Calculated properties

## OH-covered a-SiO2 with 4.1 OH nm⁻², reaction O-H* + O-SiHCl2* → (O)2SiHCl* + HCl (later ligand exchange; following O-H* + SiHCl3 → O-SiHCl2* + HCl; the grafted Si is bonded to one O of the surface), cell cross-section 1.45 nm² parallel to the surface
r²SCAN+rVV10 results
remark: one patch of a glass that a learned potential made
ΔE_ZPE of activation: -0.01 eV
zero-point energy correction to the reaction energy to the separated products: -0.12 eV

## clean Si(001)-2×1, calculated in a cell of four dimers, reaction SiHCl3(g) → SiHCl2* + Cl* (dissociative adsorption; the two halves go to the two atoms of one dimer) at whichever two nearby dimer atoms give the lowest path (bare Si and bare Si), 1.18 nm² cell
r²SCAN+rVV10 results
ZPE contribution to the surface reaction barrier Ea, referenced to the adsorbed reactant: -0.01 eV
ΔE_ZPE of the TS with respect to the separated reactants: 0.00 eV
zero-point energy correction to the adsorption energy before reaction: 0.01 eV
ZPE correction to the reaction energy, separated reactants → product: 0.03 eV

## 2×1-reconstructed Si0.5Ge0.5(100) surface, one H per dimer atom, etch step (*Si)SiF3 + HF(g) + H2O(g) → *SiH + H2O(g) + SiF4(g) (HF breaking the last Si-Si back bond, with H2O as the proton's relay; once the site has reacted with 2 HF), site with one Si initially bonded to three F (1.58, 1.59, 1.59 Å) and one Si (2.33 Å), cell area 1.22 nm²
r²SCAN+rVV10 results
remark: one random arrangement of the alloy
zero-point energy contribution to the activation energy from the adsorbed state: 0.01 eV
ZPVE correction to the saddle-point energy relative to isolated reactants: 0.17 eV
zero-point energy correction to the co-adsorption energy of the reactant pair before reaction: 0.16 eV
ZPE correction to the reaction energy (separated reactants → separated products): 0.02 eV

## SH/H-terminated Ge(100)-(2×1), one of each per dimer, with all SH groups on the same side of the dimer row, reaction S-H* + SiMe3(NMe2) → S-SiMe3* + HNMe2 (first ligand exchange), cell cross-section 1.28 nm² parallel to the surface
r²SCAN+rVV10 results
remark: the saddle covers only part of the step
zero-point correction to the activation barrier (from an intermediate): 0.03 eV
ΔE_ZPE of the TS with respect to the separated reactants: 0.12 eV